Calculated properties

[r²SCAN+SOC] hexagonal Sc₆IrSb₂ (P6̄2m) (remark: doubtful: it includes the strain energy of another functional's geometry): ΔEf = -0.9 eV atom⁻¹
[TM] orthorhombic RuAlGa (Fdd2): ΔEf = -0.6 eV atom⁻¹
[optB88-vdW] hexagonal ZnMoN₂ (P6₃mc) (remark: doubtful: it includes the strain energy of another functional's geometry): ΔEf = -0.4 eV atom⁻¹
[GGA-PBEsol] rhombohedral KMg₄Bi₃ (R3̄m): ΔEf = -0.3 eV atom⁻¹
[BEEF-vdW] tetragonal Hf₂NbGa (P4/mmm) (remark: doubtful: it includes the strain energy of another functional's geometry): ΔEf = -0.2 eV atom⁻¹
[SCAN+rVV10] beta-silver molybdate: ΔEf = -1.4 eV atom⁻¹ [experimental value: formation enthalpy = -206.6 kcal/mol, or -1.28 eV/atom (298 K)]
[HSE] tetragonal Ti₆NbMoCo₄ (I4/mmm): ΔEf = 0.0 eV atom⁻¹
[PET-OMat-S (machine-learned potential)] orthorhombic Ti₂Al (Pnma): ΔEf = -0.3 eV atom⁻¹
[HSE] tetragonal Fe₂PtPdNi₂ (P4/mmm) (remark: doubtful: it includes the strain energy of another functional's geometry): ΔEf = -0.2 eV atom⁻¹
[r²SCAN] orthorhombic Zr₄Pt₂Pd₂Al₃Ga (Imm2): ΔEf = -0.9 eV atom⁻¹
[GGA-PBEsol] orthorhombic Sr₄Pd₈InGa₃ (Fmm2): ΔEf = -0.7 eV atom⁻¹
[GAM] monoclinic CsK₄H₅ (C2/m) (remark: doubtful: it includes the strain energy of another functional's geometry): ΔEf = -0.1 eV atom⁻¹